Calculated properties

monoclinic HfO2 (space group P21/c), interstitial Li, net spin 1 μB at charge 0 and 0 μB at charge -1 by DD-r²SCAN (remark: one charge is never the lowest (negative U); such values missed their lab check) => reorganisation energy λ for q = 0, starting at the q = -1 equilibrium geometry 0.91 eV, Huang–Rhys factor on the q = 0 potential energy surface, starting from the q = -1 structure 28, effective harmonic phonon energy of the q = 0 potential energy curve in the 0/-1 configuration coordinate diagram 25 meV, reorganisation energy λ for q = -1, starting at the q = 0 equilibrium geometry 0.76 eV, Huang–Rhys factor on the q = -1 potential energy surface, starting from the q = 0 structure 21, effective harmonic phonon energy of the q = -1 potential energy curve in the 0/-1 configuration coordinate diagram 27 meV